Computed values

With PET-MAD-S 1.6 (machine-learned potential), we obtain for monoclinic Rb2NaRhI4Br2 (C2/m, #12) a highest zone-centre vibration of the computed cell of 237.2 cm⁻¹ and an energy of mixing from Rb2NaRhBr6 and Rb2NaRhI6 in the P-3m1 structure of 0.349 meV/atom.

With PET-OMAD-S (machine-learned potential), we obtain for cubic PbS (lead(II) sulfide) (F-43m, #216) a highest zone-centre vibration of the computed cell of 215.2 cm⁻¹.

Calculations on delafossite YCuO2 (R-3m) with DFT-PBEsol (remark: doubtful: it relaxed to a cell whose proportions differ from the given one's by over 8%) yield a highest zone-centre vibration of the computed cell of 675.4 cm⁻¹.

Calculations on monoclinic YZrN2 (yttrium zirconium nitride) (C2/m, #12) with PET-OMAD-S (machine-learned potential) yield a highest zone-centre vibration of the computed cell of 545.3 cm⁻¹.

Calculations on MoRh2Pt (Cmmm) with SevenNet-0 (machine-learned potential) yield a highest zone-centre vibration of the computed cell of 188.4 cm⁻¹.

Calculations on orthorhombic ordered Cs0.5K0.5CuCdS2 (Cmm2, #35) with DFT-PBEsol yield a highest zone-centre vibration of the computed cell of 403.6 cm⁻¹.

Calculations on rhombohedral PbCd5Te6 (lead cadmium telluride) (R3, #146) with DFT (r2SCAN) yield a highest zone-centre vibration of the computed cell of 149.3 cm⁻¹.

With DFT-PBEsol, we obtain for rhombohedral Sr2MgN6C6O6 (R-3, #148) a highest zone-centre vibration of the computed cell of 1555 cm⁻¹.

Calculations on Al2P2Se5S (Cm) with rVV10 yield a highest zone-centre vibration of the computed cell of 444.1 cm⁻¹ and an energy of mixing from AlPSe3 and AlPS3 in the C2/m structure of 34.99 meV/atom.

With DFT-PBEsol, we obtain for monoclinic SrMg2PAs (Cm, #8) a highest zone-centre vibration of the computed cell of 328.1 cm⁻¹.

Calculations on monoclinic KAgO2 (potassium silver oxide) (C2/c, #15) with MACE-MPA-0 (machine-learned potential) yield a highest zone-centre vibration of the computed cell of 527.0 cm⁻¹.

With DFT (r2SCAN), we obtain for monoclinic ordered Cd0.75Hg0.25Se0.25S0.5Te0.25 (Cm, #8) a highest zone-centre vibration of the computed cell of 261.5 cm⁻¹ and an energy of mixing from Cd3HgSe3Te and Cd3HgS3Te in the Cm structure of -0.191 meV/atom.

With DFT-PBEsol, we obtain for NaBeAs (P4/nmm) a highest zone-centre vibration of the computed cell of 533.0 cm⁻¹.

With hybrid DFT (HSE06), we obtain for triclinic MnScAlS2Se2 (P1, #1) a highest zone-centre vibration of the computed cell of 424.6 cm⁻¹ and a largest spin moment on one atom of 4.496 μB.

With PET-OMAD-S+D3(BJ) (machine-learned potential), we obtain for Sb2Te3 (Cm) a highest zone-centre vibration of the computed cell of 172.3 cm⁻¹.

Calculations on SnSiSe4 (P-1) with rVV10 (remark: doubtful: it relaxed to a cell whose proportions differ from the given one's by over 8%) yield a highest zone-centre vibration of the computed cell of 341.1 cm⁻¹.

Calculations on Ca2PAt (R-3m) with DFT (r2SCAN) yield a highest zone-centre vibration of the computed cell of 271.3 cm⁻¹.

With vdW-DF-cx, we obtain for monoclinic RbSnInBr4Cl2 (C2, #5) a highest zone-centre vibration of the computed cell of 231.7 cm⁻¹.

With DFT-PBEsol, we obtain for orthorhombic BaGa2Se4 (barium gallium selenide) (Cccm, #66) a highest zone-centre vibration of the computed cell of 283.2 cm⁻¹.

With DFT-PBEsol, we obtain for orthorhombic TiSn3O8 (titanium tin oxide) (Immm, #71) a highest zone-centre vibration of the computed cell of 743.9 cm⁻¹ and an energy of mixing from TiO2 and SnO2 in the P42/mnm structure of 25.52 meV/atom.

With CHGNet 0.3.0 (machine-learned potential), we obtain for tetragonal ordered Ba0.5Sr0.5Ca2LaNi (I4/mmm, #139) a highest zone-centre vibration of the computed cell of 163.3 cm⁻¹ and an energy of mixing from SrCa2LaNi and BaCa2LaNi in the P4/mmm structure of 0.351 meV/atom.

Calculations on CdZn2TeSe2 (Cm) with DFT (r2SCAN) yield a highest zone-centre vibration of the computed cell of 210.5 cm⁻¹.

Calculations on MgHgTe2 (Cm) with hybrid DFT (HSE06) yield a highest zone-centre vibration of the computed cell of 256.4 cm⁻¹.

Calculations on monoclinic ordered Ba0.5Sr0.5Nb2O6 (P2/m, #10) with hybrid DFT (HSE06) yield a highest zone-centre vibration of the computed cell of 871.2 cm⁻¹.

With rVV10, we obtain for rhombohedral RuAlCl6 (ruthenium aluminum chloride) (R-3m, #166) (+2% uniaxial strain along [0001]) (remark: not the ground state; doubtful: the run may have ended in a false, metastable or unconverged electronic or spin state) a highest zone-centre vibration of the computed cell of 450.2 cm⁻¹.

With DFT (LDA), we obtain for rhombohedral As (arsenic) (R-3m, #166) a highest zone-centre vibration of the computed cell of 316.6 cm⁻¹.

With PET-OMAD-S (machine-learned potential), we obtain for orthorhombic CaMgGe3 (calcium magnesium germanide) (Pmn2_1, #31) a highest zone-centre vibration of the computed cell of 322.3 cm⁻¹.

Calculations on monoclinic K3BrCl2F6 (C2/m, #12) with DFT-PBEsol yield a highest zone-centre vibration of the computed cell of 461.0 cm⁻¹ and an energy of mixing from KClF2 and KBrF2 in the R-3m structure of 0.845 meV/atom.

Calculations on monoclinic Sc3SbGa4O12 (P2, #3) with hybrid DFT (HSE06) yield a highest zone-centre vibration of the computed cell of 779.8 cm⁻¹.

Calculations on triclinic TlHTe (P-1, #2) with HSE06+D3 yield a highest zone-centre vibration of the computed cell of 4303 cm⁻¹.

With DFT-PBEsol, we obtain for orthorhombic SrMgGe (strontium magnesium germanide) (Pnma, #62) a highest zone-centre vibration of the computed cell of 247.9 cm⁻¹.

Calculations on monoclinic SiSSe (Cc, #9) with DFT (LDA) yield a highest zone-centre vibration of the computed cell of 527.0 cm⁻¹.